[RPBE on rev-vdW-DF2 geometries] single Ru atom on freestanding pristine monolayer TaS2 in the 1H phase (remark: the same calculation in r2SCAN+rVV10 missed its lab check): E_ads at the most favorable site, referenced to the isolated atom, positive for binding = 4.89 eV, ETS (through-sheet penetration, free atom = 0) = -1.86 eV
[ωB97M-V without VV10//ωB97X-D3(BJ)] gaseous SiF4(NH3), name: amminetetrafluorosilicon: dipole moment = 5.96 D
[RPBE on r2SCAN+rVV10 geometries] lone gallium atom on a free-standing one-layer 1H-MoSe2 membrane with one missing Se atom in the top face (remark: the same calculation in r2SCAN+rVV10 missed its lab check): E_ads at the most favorable site, referenced to the isolated atom, positive for binding = 1.66 eV, ETS (through-sheet penetration, free atom = 0) = 2.04 eV, energy at the most stable site relative to an adatom on the pristine sheet = -1.08 eV, transition-state energy for passing through the sheet, relative to an adatom on the pristine sheet = 2.62 eV
[PBEsol on rescaled r2SCAN geometries] TiSi (titanium silicide) (Pnma, orthorhombic), bound N–vacancy pair, with the vacancy on the Si site,, nearest neighbors of N: 5 Ti (remark: not checked against measurements): binding energy of interstitial nitrogen to the vacancy excluding ZPE (positive for attraction) = 2.49 eV, N–vacancy binding energy (relative to interstitial N, positive for attraction, with r2SCAN ZPE correction) = 2.49 eV
[rev-vdW-DF2//r2SCAN+rVV10] amorphous HfO2 with 6.7 OH per 100 Å² of surface, reaction OH* + BuNH2 → C4H10N* + H2O (BuNH2 = butylamine), slab cell with a surface area of 1.19 nm² (remark: not checked against measurements; one patch of a glass that a learned potential made): reaction energy from the separated reactants to the adsorbed products = -0.26 eV, reaction energy between isolated reactants and isolated products = 0.57 eV, ΔE_des (gaseous product) = 0.83 eV
[DFT (r2SCAN)] Si on the Co site at the coincidence interface between B20 CoSi(001) and O-terminated α-quartz SiO2(0001), substituting on the most compressed Co site, one antisite atom per 1.54 nm², matched at 8:7 surface cells, rotated by 0°, SiO2 strained by 2.9% and 1.8% (remark: not checked against measurements; an idealized interface, with no sites tried inside the SiO2; the partner has distorted; the host has moments that may be an artifact; the interface was relaxed in a higher electronic state): segregation energy relative to a substitutional site in bulk CoSi (negative = favorable segregation) = -0.58 eV
[rev-vdW-DF2] an adlayer of AlCl on Al-terminated Al3Ta(110), 1.4 nm² cell (remark: at best metastable in rev-vdW-DF2): work function at an adsorbate density of 0.7 nm⁻² = 4.42 eV, work function at an adsorbate density of 7.2 nm⁻² = 5.49 eV, adsorbate Bader charge, averaged over the adlayer, at 7.2 adsorbates/nm² = -0.12 e, work function at an adsorbate density of 10.8 nm⁻² = 6.01 eV, work function at an adsorbate density of 11.5 nm⁻² = 5.59 eV, adsorbate Bader charge, averaged over the adlayer, at 11.5 adsorbates/nm² = -0.05 e
[DFT (r2SCAN)] HfZrO4 (hafnium zirconium oxide) (Pc, monoclinic), vacant Zr site, N↑ − N↓ equivalent to 0 μB at q = -2 and 1 μB at q = -3, higher-lying local minimum at q = -2 (remark: one charge is never the lowest (negative U)): mass-weighted structural difference ΔQ = (Σ mi ΔR_i²)^½ between charge states -2 and -3 = 4.71 amu^½ Å, maximum atomic displacement between charge states -2 and -3 = 0.44 angstrom
[r2SCAN + SOC + Boltzmann transport with a constant mean free path] La4Al5Br2 (lanthanum aluminum bromide) (Cmmm, orthorhombic), r2SCAN cell and atomic positions, with b > a > c (remark: the same calculation in r2SCAN missed its lab check; so anisotropic that a polycrystal's value can lie far from the mean): Hall carrier concentration nH at 295 K (from the magnitude of the mean RH) = 0.806 ×10²² cm⁻³, ratio of Hall mobility to mean free path (in nm) at 295 K = 1.58 cm² V⁻¹ s⁻¹
[r2SCAN+rVV10] one Bi atom on free-standing monolayer h-BN with a divacancy, at the transition state for passing through: ΔE_def(sheet) = 2.63 eV
[HSE06 ΔSCF on r2SCAN geometries] amorphous gallium-zinc oxide (1:1 Ga:Zn), Zn atom (neighbours O at 1.92, 1.95 and 1.96 Å; H at 1.63 Å; nearest metal Zn at 2.99 Å; 1.63 Å from the defect) at an O vacancy holding two H (charge +2; as one H on metal and a hydroxyl; the missing O was bonded to 2 Ga and 1 Zn; nearest metals Ga at 1.7 Å, Ga at 2.1 Å, Zn at 2.2 Å, Zn at 3.3 Å and Zn at 3.5 Å) (remark: not checked against measurements; a learned potential made the glass; without the cell's charged background, about 0.2 eV higher per unit of positive charge): Zn 2p binding energy relative to the average for zinc in the defect-free film = 0.60 eV
[r2SCAN+rVV10] 4H-SiC(0001), with one H on each top Si atom, gain peak (mostly the Si-H stretch of SiH bonded to three C) in the infrared difference spectrum (after less before, reacting groups only, field normal to the surface, 20 cm-1 line width) of the step Si-H* + SiMe3(NMe2) → Si-SiMe3* + HNMe2, 1.0 nm² cell (remark: the product may have lower forms): harmonic vibrational frequency = 2289 cm⁻¹